Crystal  System  Functional  Re-Cl distance at the transition state (a bond that the reaction forms) [Å]  Re-Cl distance at the transition state (a bond that the reaction breaks, shortest of 3) [Å]  Re-Cl distance at the transition state (a bond that the reaction breaks, longest of 3) [Å]  Lower bound on the transition state's imaginary frequency [cm-1]
Re(0001) whose terrace holds 3.8 Cl atoms per nm²  etch step *ReCl + *Cl → ReCl2(g) (the Re is an adatom, and takes Cl from the terrace), 1.05 nm² cell  r²SCAN+rVV10  2.65  2.64  4.68  86